Simulation summary

At the HSE06 level, orthorhombic Cs2CdO2 [Pbcn] shows a calculated band gap of 3.09 eV.
According to HSE06, tetragonal LiCu2TaSe4 [P-42m] has a calculated band gap of 2.43 eV.
Experiment gives CdSiAs2 (I-42d) a band gap of 1.52 eV (chalcopyrite, 300 K, direct, undoped). At the HSE06 level, chalcopyrite CdSiAs2 [I-42d] shows a calculated band gap of 1.43 eV.
At the HSE06 level, orthorhombic BaZn2BiP [Pnma] shows a calculated band gap of 0.14 eV.
At the r²SCAN level, Cs2CdTcBr6 [Fm-3m] shows a calculated band gap of 0.56 eV.
At the HSE06 level, orthorhombic PtF2 [Immm] shows a calculated band gap of 0.00 eV.
At the HSE06 level, rhombohedral K2Lu5Au3O10 [R3m] shows a calculated band gap of 3.59 eV.
At the r2SCAN+U+rVV10 level, tetragonal Rb2NiMnBr6 [I4/m] shows a calculated band gap of 1.92 eV.